{"formula": "Pt", "sg": "Fm-3m", "case": "A step (close-packed, with a square microfacet) on the (111) surface, unreconstructed, one layer high, from the vicinal (112) surface with terraces 6.4 Å wide, for the Pt atom with 9 neighbours within 3.32 Å", "xc": "PBEsol", "outward relaxation perpendicular to the vicinal surface relative to the bulk-terminated position [angstrom]": 0.02, "mean signed deviation of bond lengths from their bulk values [%]": -0.8, "centre of the occupied d band (ε_d − E_F) [eV]": -2.88}